Q: What does r2SCAN give for K<sub>4</sub>CoIr<sub>3</sub>S<sub>8</sub> in R-3m?
A: The d<sub>NN</sub>(Co–S) is 2.35 Å, the d<sub>NN</sub>(Ir–S) is 2.40 Å and the d<sub>NN</sub>(K–S) is 3.08 Å.

Q: What does r²SCAN+rVV10 give for CeS<sub>2</sub>I<sub>2</sub> in P-1?
A: The distance between nearest sulfur atoms is 2.05 Å, the d<sub>NN</sub>(Ce–S) is 2.78 Å and the d<sub>NN</sub>(Ce–I) is 3.11 Å.

Q: What does r2SCAN give for Y<sub>2</sub>Mg<sub>2</sub>Ag in I4/mmm?
A: The distance between nearest magnesium atoms is 3.06 Å and the d<sub>NN</sub>(Y–Ag) is 3.11 Å.

Task: estimate the r2SCAN result for Nb<sub>3</sub>Co<sub>5</sub> in Cmmm.
Answer: d<sub>NN</sub>(Nb–Co) 2.50 Å and distance between nearest cobalt atoms 2.55 Å

Q: What does r²SCAN+rVV10 give for BaAg<sub>3</sub>Te<sub>3</sub> in P6<sub>3</sub>/m?
A: The d<sub>NN</sub>(Ag–Te) is 2.80 Å and the d<sub>NN</sub>(Ag–Ba) is 3.60 Å.

Q: What does r2SCAN give for Sc<sub>5</sub>MgAg<sub>6</sub> in Immm?
A: The d<sub>NN</sub>(Sc–Ag) is 2.93 Å and the d<sub>NN</sub>(Mg–Ag) is 2.96 Å.

Task: estimate the r²SCAN+rVV10 result for CoPdSe<sub>4</sub> in P2/m.
Answer: d<sub>NN</sub>(Co–Se) 2.36 Å and d<sub>NN</sub>(Pd–Se) 2.49 Å

Q: What does r2SCAN give for La<sub>5</sub>Au<sub>2</sub>Bi in I4/mcm?
A: The d<sub>NN</sub>(La–Au) is 3.18 Å and the d<sub>NN</sub>(La–Bi) is 3.47 Å.

Q: What does r2SCAN give for Ge<sub>3</sub>O<sub>4</sub> in Pbam?
A: The d<sub>NN</sub>(Ge–O) is 1.91 Å.

Task: estimate the r²SCAN+rVV10 result for RbCdRhCl6 in P312.
Answer: d<sub>NN</sub>(Rh–Cl) 2.35 Å, d<sub>NN</sub>(Cd–Cl) 2.62 Å and d<sub>NN</sub>(Rb–Cl) 3.23 Å

Q: What does r2SCAN give for TiPd<sub>2</sub>Cu in Pmmn?
A: The d<sub>NN</sub>(Ti–Pd) is 2.62 Å and the d<sub>NN</sub>(Pd–Cu) is 2.68 Å.

Q: What does r2SCAN give for Fe<sub>3</sub>GeN in P-4m2?
A: The d<sub>NN</sub>(Fe–N) is 1.94 Å and the d<sub>NN</sub>(Fe–Ge) is 2.50 Å.

Task: estimate the r²SCAN+rVV10 result for Ra<sub>2</sub>MgBi<sub>2</sub> in Ibam.
Answer: d<sub>NN</sub>(Mg–Bi) 2.95 Å and d<sub>NN</sub>(Ra–Mg) 3.66 Å

Task: estimate the r²SCAN+rVV10 result for AuAlTe<sub>2</sub> in P-1.
Answer: d<sub>NN</sub>(Al–Te) 2.68 Å and d<sub>NN</sub>(Au–Al) 2.69 Å

Task: estimate the r²SCAN+rVV10 result for Cs<sub>3</sub>NdBi<sub>2</sub>Te<sub>6</sub> in C2/m.
Answer: d<sub>NN</sub>(Bi–Te) 3.16 Å, d<sub>NN</sub>(Nd–Te) 3.19 Å and d<sub>NN</sub>(Cs–Te) 3.78 Å

Task: estimate the r2SCAN result for SrZn(SO<sub>4</sub>)<sub>2</sub> in R-3.
Answer: d<sub>NN</sub>(S–O) 1.48 Å, d<sub>NN</sub>(Zn–O) 2.10 Å and d<sub>NN</sub>(Sr–O) 2.79 Å

Task: estimate the r2SCAN result for V<sub>3</sub>Ni<sub>2</sub>N in P4<sub>1</sub>32.
Answer: d<sub>NN</sub>(V–N) 1.99 Å and distance between nearest nickel atoms 2.36 Å

Task: estimate the r2SCAN result for Ca2Pd3Si5 in Ibam.
Answer: d<sub>NN</sub>(Pd–Si) 2.41 Å and d<sub>NN</sub>(Ca–Si) 3.08 Å

Task: estimate the r2SCAN result for CsK<sub>2</sub>Ho(PO<sub>4</sub>)<sub>2</sub> in P-3m1.
Answer: d<sub>NN</sub>(P–O) 1.51 Å, d<sub>NN</sub>(Ho–O) 2.22 Å, d<sub>NN</sub>(K–O) 2.65 Å and d<sub>NN</sub>(Cs–O) 3.24 Å

Task: estimate the r2SCAN result for Cu<sub>3</sub>Cr<sub>4</sub>Te<sub>8</sub> in Imm2.
Answer: d<sub>NN</sub>(Cu–Te) 2.52 Å, distance between nearest copper atoms 2.56 Å, d<sub>NN</sub>(Cu–Cr) 2.68 Å and d<sub>NN</sub>(Cr–Te) 2.72 Å

Q: What does r2SCAN give for Y4HfCo5 in P4/mmm?
A: The d<sub>NN</sub>(Hf–Co) is 2.74 Å and the d<sub>NN</sub>(Y–Co) is 2.88 Å.

Task: estimate the r2SCAN result for Ru2MnGa in P4/mmm.
Answer: d<sub>NN</sub>(Ru–Ga) 2.59 Å and d<sub>NN</sub>(Ru–Mn) 2.59 Å

Q: What does r2SCAN give for Sn<sub>2</sub>AsS in R-3m?
A: The d<sub>NN</sub>(Sn–As) is 2.86 Å and the d<sub>NN</sub>(Sn–S) is 2.90 Å.

Task: estimate the r2SCAN result for RhPd<sub>12</sub>Ag<sub>3</sub> in P4/mmm.
Answer: distance between nearest palladium atoms 2.74 Å, d<sub>NN</sub>(Rh–Pd) 2.74 Å and d<sub>NN</sub>(Pd–Ag) 2.78 Å